DFT results

With DFT-r2SCAN, we obtain for zirconium dibromide (No. 194) a volume of 26 Å³ per atom.
Calculations on TaAsP (C2/m) with DFT-r2SCAN yield a formation energy of -0.6 eV per atom.
With DFT-r2SCAN, we obtain for SnPd3Mg6 (No. 123) a shear modulus of 19 GPa and a Young's modulus of 52 GPa.
Calculations on NH4In4I5 (No. 81) with r2SCAN+rVV10 yield a volume of 26 Å³ per atom.
Calculations on AlZnNaS3 (No. 9) with DFT-r2SCAN yield a formation energy of -1.2 eV per atom.
With r2SCAN0, we obtain for Ho13Na14F53 (No. 1) a density of 5.61 g/cm³ and an energy above competing phases of 27 meV/atom.
With PBEsol+DMFT at 600 K with a fixed double counting, paramagnetic, with an assumed rate for phonons, we obtain for Al4Ga2Ru9Fe2Ta (No. 12) (double counting: fixed, bands: pbesol, kelvin: 600) (remark: with mostly assumed scattering) a paramagnet's resistivity at 600 K by DMFT of 170 μΩ cm and a paramagnet's Seebeck coefficient at 600 K by DMFT of 43 μV/K.
With DFT-r2SCAN, we obtain for Al8Ni2Ca (No. 55) a density of 3.50 g/cm³, an energy above competing phases of -7 meV/atom, a cohesive energy of 4.05 eV/atom and a states at Fermi level of 0.31 per eV per atom.
Calculations on W3O8 (No. 55) with DFT-r2SCAN yield a shear modulus of 100 GPa and a Young's modulus of 259 GPa.
With DFT-r2SCAN, we obtain for K3Ta3O12B2 (No. 189) (temperature: 300, grain: 20) a lattice thermal conductivity along c at 300 K by the Boltzmann equation in r2SCAN of 4.62 W/(m K).
Calculations on VNbTiB6 (No. 187) with DFT-r2SCAN yield a volume of 9 Å³ per atom.
With DFT-r2SCAN, we obtain for Sc2NbC2Se (P-3m1) a density of 5.59 g/cm³, an energy above competing phases of 23 meV/atom and a states at Fermi level of 0.21 per eV per atom.
Calculations on PtNi8 (No. 139) with DFT-r2SCAN yield a volume of 11 Å³ per atom.
With r2SCAN+rVV10, we obtain for BNH (No. 14) a volume of 9 Å³ per atom.
With G₀W₀@r2SCAN, we obtain for Zn2LiGeO3N (No. 31) an electrons' onset of fast impact ionisation by G0W0 of 11.3 eV, a calculated band gap by G0W0, as the ionisation rates use it of 3.95 eV, a holes' onset of fast impact ionisation by G0W0 of 14.0 eV and a lifetime of electrons 15 eV above the conduction bottom by G0W0 of 2.27 fs.
Calculations on perovskite ferrous titanate with r2SCAN+U yield a shear modulus of 96 GPa and a Young's modulus of 252 GPa.